formula	case	method	result
[Zn(C3H6NO2)(H2O)4]⁺ cation in water	octahedral, singlet, ligand bound by 1 amine N and 1 carboxyl O; ligand, in any protonation state: β-alaninate	B3LYP-D4/C-PCM with 12 explicit outer waters	mean bond length from Zn to the ligand's amine N 2.095 Å; mean bond length from Zn to the ligand's carboxyl O 2.098 Å; mean bond length from Zn to water 2.192 Å; number of hydrogen bonds donated to the outer waters 10; number of hydrogen bonds accepted from the outer waters 5
[Zn(C2H7NO)(H2O)4]²⁺(aq)	octahedral, singlet, ligand bound by 1 alcohol OH and 1 amine N, protonated at coordinated alcohol O; ligand, in any protonation state: ethanolamine	B3LYP-D4/C-PCM with 12 explicit outer waters	mean bond length from Zn to the ligand's amine N 2.098 Å; mean bond length from Zn to the ligand's alcohol OH 2.316 Å; mean bond length from Zn to water 2.139 Å; number of hydrogen bonds donated to the outer waters 10; number of hydrogen bonds accepted from the outer waters 4
[Zn(C2H7NO)2(H2O)2]²⁺(aq)	octahedral, singlet, ligand bound by 2 alcohol OH and 2 amine N, protonated at coordinated alcohol O ×2; ligand, in any protonation state: ethanolamine	B3LYP-D4/C-PCM with 12 explicit outer waters	mean bond length from Zn to the ligand's amine N 2.106 Å; mean bond length from Zn to the ligand's alcohol OH 2.284 Å; mean bond length from Zn to water 2.156 Å; number of hydrogen bonds donated to the outer waters 7; number of hydrogen bonds accepted from the outer waters 4
[Zn(C2H8N2)(H2O)4]²⁺(aq)	octahedral, singlet, ligand bound by 2 amine N; ligand, in any protonation state: ethylenediamine	B3LYP-D4/C-PCM with 12 explicit outer waters	mean bond length from Zn to the ligand's amine N 2.143 Å; mean bond length from Zn to water 2.180 Å; number of hydrogen bonds donated to the outer waters 9; number of hydrogen bonds accepted from the outer waters 3